| Formula | Case | Functional | Remark | Result |
|---|---|---|---|---|
| Ge-O bond breaking by H3PO4(aq) in a cluster model of germanium (Ge(GeH3)3-OH) | 3 additional explicit water molecules, 1 M etchant, associative mechanism | ωB97M-V/SMD//B3LYP-D4 | this method missed its lab check; no saddle was found, so a constrained structure stands in for it | G(TS1) − G(separated reactants) for Ge–O formation at 25 °C 49.1 kJ/mol |
| the aqueous cleavage of the Si-O bond of SiF2-O in the ring SiF2O(SiH2O)2 (a cluster model of strained SiO2) by acid hydrolysis with H3O⁺ | 3 further explicit waters, etchant at 1 mol/L, associative path | r2SCAN-D4/SMD//B3LYP-D4 | this method missed its lab check; in ωB97M-V/SMD it lies below a neighboring minimum, so is no barrier from that side; probably too high, as the hydronium must stay beside the bond | G(TS1) − G(separated reactants) for Si–O formation at 25 °C 67.1 kJ/mol; free energy of the third transition state (Si-O bond breaking with hydrogen transfer) with respect to the isolated reactants at 25 °C 60.8 kJ/mol |
| the aqueous oxidation of the Si-Si bond of SiH(OSiH3)(SiH3)-SiH3 (a cluster model of silicon's native oxide) by H2O2 | 3 further explicit waters, etchant at 1 mol/L, multistep oxidation | ωB97M-V/SMD//B3LYP-D4 | this method missed its lab check; in ωB97M-V/SMD it lies below a neighboring minimum, so is no barrier from that side | Gibbs energy change at 25 °C on going from the separated reactants to transition state 1 (Si-O formation accompanied by 2 H transfers) 72.9 kJ/mol |
| Ge-Si bond breaking by F⁻(aq) in SiGe modeled as a Ge(GeH3)2(OH)-SiH3 cluster | with 3 extra water molecules treated explicitly, 1 mol L⁻¹ etchant, direct pathway involving no adduct | ωB97M-V/C-PCM//B3LYP-D4 | this method missed its lab check; no saddle was found, so a constrained structure stands in for it | TS1 Gibbs energy minus the sum of the isolated reactant Gibbs energies (Ge-F formation, Ge-Si scission, T = 25 °C) 133.3 kJ/mol |
| cleavage of the Si–C bond in SiF3-CH3, a molecular model of low-k organosilicate glass, by the OH⁻ ion in water | 4 additional explicit water molecules, 1 M etchant, associative mechanism | r2SCAN-D4/SMD//B3LYP-D4 | this method missed its lab check; in ωB97M-V/SMD it lies below a neighboring minimum, so is no barrier from that side | first transition-state free energy with respect to infinitely separated reactants (silicon–oxygen bond formation and hydrogen transfer, 25 °C) 30.9 kJ/mol |
| Ge-Si bond oxidation in an aqueous medium with HO2⁻ as the oxidant (SiGe represented by a Ge(SiH3)F2-SiH3 cluster) | 1 M etchant, +3 explicit H2O, multi-step oxidation | r2SCAN-D4/SMD//B3LYP-D4 | this method missed its lab check; no saddle was found, so a constrained structure stands in for it | G(TS1) − G(separated reactants) for Ge–O formation at 25 °C 19.3 kJ/mol |
| aqueous-phase silicon–germanium bond oxidation of Si(OSiH3)(GeH3)2-GeH3 (a model cluster for SiGe covered by its native oxide) with H2O2 as the oxidant | 1 M etchant, +3 explicit H2O, multi-step oxidation | PBE0-D3(BJ)/SMD//B3LYP-D4 | this method missed its lab check; in ωB97M-V/SMD it lies below a neighboring minimum, so is no barrier from that side | Gibbs energy change at 25 °C on going from the separated reactants to transition state 1 (Si-O formation accompanied by 2 H transfers) 80.0 kJ/mol |
| the aqueous cleavage of the Ge-Sn bond of GeF3-SnH3 (a cluster model of GeSn) by water | 3 further explicit waters, in pure water, associative path | ωB97M-V/SMD//B3LYP-D4 | this method missed its lab check; in ωB97M-V/SMD it lies below a neighboring minimum, so is no barrier from that side | Gibbs energy of the first transition state relative to the separated reactants (2 Ge-O bonds form, 25 °C) 36.9 kJ/mol |
| the aqueous cleavage of the Si-O bond of Si(OH)2F-OSiH3 (a cluster model of SiO2) by acid hydrolysis with H3O⁺ | 1 further explicit water, etchant at 1 mol/L, associative path | LC-ωPBE-D3(BJ)/SMD//B3LYP-D4 | this method missed its lab check; in ωB97M-V/SMD it lies below a neighboring minimum, so is no barrier from that side; with so few waters the separated reactants lie too high, so the etchant seems too reactive | first transition-state free energy with respect to infinitely separated reactants (silicon–oxygen bond formation and hydrogen transfer, 25 °C) 75.0 kJ/mol |
| aqueous cleavage of the Si-O bond of Si(CH3)3-OSi(OH)3 (a cluster model of a silylated oxide or low-k film) by HO2⁻ (keeping its O-O bond) | 3 additional explicit water molecules, 1 M etchant, associative mechanism | LC-ωPBE-D3(BJ)/SMD//B3LYP-D4 | this method missed its lab check; in ωB97M-V/SMD it lies below a neighboring minimum, so is no barrier from that side | G(TS1) − G(separated reactants) for Si–O formation at 25 °C 56.6 kJ/mol |
| oxidative attack of H2O2 on the In–N bond of the InCl2(H2O)–NH2 cluster model of InN in water | 1 M etchant, +3 explicit H2O, multi-step oxidation | PBE0-D3(BJ)/SMD//B3LYP-D4 | this method missed its lab check; no saddle was found, so a constrained structure stands in for it; includes the metal's uptake of water; the metal may hold too few waters | G(TS1) − G(separated reactants) for In–O formation at 25 °C 44.8 kJ/mol |
| H3PO4-facilitated water attack on cluster-modeled SiCN (Si(NH2)3-N(CH3)SiH3) with Si-N bond rupture in an aqueous medium | 3 additional explicit water molecules, 1 M etchant, associative mechanism | ωB97M-V/C-PCM//B3LYP-D4 | this method missed its lab check; no saddle was found, so a constrained structure stands in for it | G(TS1) − G(separated reactants) for Si–O formation at 25 °C 18.5 kJ/mol; Gibbs energy of the ninth transition state relative to the separated reactants (Si-N breaks, 25 °C) -3.6 kJ/mol |
| Si-O hydrolysis aided by F⁻ (aqueous, SiO2 modeled as the cluster Si(OH)2F-OSi(OH)3) | 3 additional explicit water molecules, 1 M etchant, associative mechanism | PBE0-D3(BJ)/SMD//B3LYP-D4 | this method missed its lab check; in ωB97M-V/SMD it lies below a neighboring minimum, so is no barrier from that side | G(TS1) − G(separated reactants) for Si–O formation at 25 °C 16.4 kJ/mol |
| Ge–H bond cleavage in GeH3-H by OH⁻ in aqueous solution | 3 additional explicit water molecules, 1 M etchant, associative mechanism | r2SCAN-D4/SMD//B3LYP-D4 | this method missed its lab check; in ωB97M-V/SMD it lies below a neighboring minimum, so is no barrier from that side | G(TS1) − G(separated reactants) for Ge–O formation at 25 °C 104.6 kJ/mol |
| the aqueous cleavage of the Ge-Si bond of Ge(SiH3)2(OH)-SiH3 (a cluster model of SiGe) by OH⁻ | 3 further explicit waters, etchant at 1 mol/L, direct path with no adduct | ωB97M-V/SMD//B3LYP-D4 | this method missed its lab check; no saddle was found, so a constrained structure stands in for it | TS1 Gibbs energy at 25 °C referenced to the separated reactants (germanium–oxygen bond formation, germanium–silicon bond cleavage and hydrogen transfer) 87.3 kJ/mol |
| aqueous cleavage of the Si-O bond of Si(CH(CH3)2)(OH)2-OSiH3 (a cluster model of a low-k film or a silane's monolayer) by acid hydrolysis with H3O⁺ | 3 additional explicit water molecules, 1 M etchant, associative mechanism | PBE0-D3(BJ)/SMD//B3LYP-D4 | this method missed its lab check; in ωB97M-V/SMD it lies below a neighboring minimum, so is no barrier from that side; probably too high, as the hydronium must stay beside the bond | Gibbs energy change at 25 °C on going from the separated reactants to transition state 1 (Si-O formation accompanied by 2 H transfers) 94.4 kJ/mol; ΔG‡ of the second TS (Si–O scission with H transfer, 25 °C) measured from the separated reactants 91.6 kJ/mol |
| Mo–O bond cleavage in MoO2(OH)-OMoO2OH (MoO3 cluster model) by acetic acid in aqueous solution | microsolvated by 3 extra waters, 1 mol/L etchant, metal binds the entering ligand first | LC-ωPBE-D3(BJ)/SMD//B3LYP-D4 | this method missed its lab check; in ωB97M-V/SMD it lies below a neighboring minimum, so is no barrier from that side; includes the metal's uptake of water; the metal may hold too few waters; forms with a further bridge, which can be much lower, were left out | first transition-state free energy with respect to infinitely separated reactants (molybdenum–oxygen bond formation and hydrogen transfer, 25 °C) 7.6 kJ/mol; Gibbs free energy change at 25 °C on going from the separated reactants to transition state 4 (breaking of the Mo-O bond) 31.0 kJ/mol |
| the aqueous cleavage of the Si-N bond of Si(NH2)F2-NH2 (a cluster model of silicon nitride) by water | 3 further explicit waters, in pure water, associative path | LC-ωPBE-D3(BJ)/SMD//B3LYP-D4 | this method missed its lab check; in ωB97M-V/SMD it lies below a neighboring minimum, so is no barrier from that side | G(TS1) − G(separated reactants) for Si–O formation at 25 °C 33.6 kJ/mol; ΔG of TS2 vs. separated reactants (H transfer, 25 °C) 32.0 kJ/mol; free energy of the third transition state (2 hydrogen transfers) relative to the isolated reactants at 25 °C 28.9 kJ/mol |
| Si–Si oxidation by HO2⁻(aq) in silicon modeled as the Si(SiH3)F2-SiH3 cluster | 1 M etchant, +3 explicit H2O, multi-step oxidation | r2SCAN-D4/SMD//B3LYP-D4 | this method missed its lab check; no saddle was found, so a constrained structure stands in for it | G(TS1) − G(separated reactants) for Si–O formation at 25 °C 18.0 kJ/mol |
| reaction in water in which HO2⁻ retains its O–O bond while cleaving the In–O bond of an In(OH)2(H2O)-OIn(OH)2(H2O) cluster used to model In2O3 | microsolvated by 3 extra waters, 1 mol/L etchant, metal binds the entering ligand first | LC-ωPBE-D3(BJ)/SMD//B3LYP-D4 | this method missed its lab check; no saddle was found, so a constrained structure stands in for it; includes the metal's uptake of water; the metal may hold too few waters; forms with a further bridge, which can be much lower, were left out | G(TS1) − G(separated reactants) for In–O formation at 25 °C -50.7 kJ/mol |
| the aqueous cleavage of the Si-O bond of Si(OH)3-OSi(OH)3 (a cluster model of SiO2) by water (helped by NH4⁺) | 3 further explicit waters, etchant at 1 mol/L, associative path | ωB97M-V/C-PCM//B3LYP-D4 | this method missed its lab check; in ωB97M-V/SMD it lies below a neighboring minimum, so is no barrier from that side | G(TS1) − G(separated reactants) for Si–O formation at 25 °C 59.1 kJ/mol; ΔG of TS2 vs. separated reactants (H transfer, 25 °C) 74.7 kJ/mol |
| hydrolytic cleavage of the silicon–germanium bond of the SiGe model compound SiH(GeH3)2-GeH3 by H2O in an aqueous medium | associative mechanism, in pure water, 3 extra water molecules treated explicitly | LC-ωPBE-D3(BJ)/SMD//B3LYP-D4 | this method missed its lab check; in ωB97M-V/SMD it lies below a neighboring minimum, so is no barrier from that side | Gibbs energy change at 25 °C on going from the separated reactants to transition state 1 (Si-O formation accompanied by 2 H transfers) 124.1 kJ/mol; relative free energy of TS2 at 25 °C (Si-Ge cleavage, separated reactants taken as zero) 133.0 kJ/mol |
| aqueous cleavage of the Si-O bond of SiF2-O in the ring SiF2O(SiH2O) (a cluster model of strained SiO2) by F⁻ | 3 additional explicit water molecules, 1 M etchant, associative mechanism | DLPNO-CCSD(T)/CBS//B3LYP-D4 plus ωB97M-V/SMD solvation | this method missed its lab check; no saddle was found, so a constrained structure stands in for it; in ωB97M-V/SMD it lies below a neighboring minimum, so is no barrier from that side | G(TS1) − G(separated reactants) for Si–F formation at 25 °C 36.5 kJ/mol |
| breaking of the silicon-silicon bond in Si(SiH3)F2-SiH3 (a molecular model of silicon) by H3PO4 under aqueous conditions | 3 additional explicit water molecules, 1 M etchant, associative mechanism | r2SCAN-D4/SMD//B3LYP-D4 | this method missed its lab check; in ωB97M-V/SMD it lies below a neighboring minimum, so is no barrier from that side; the vibrations don't confirm a saddle | G(TS1) − G(separated reactants) for Si–O formation at 25 °C 19.5 kJ/mol |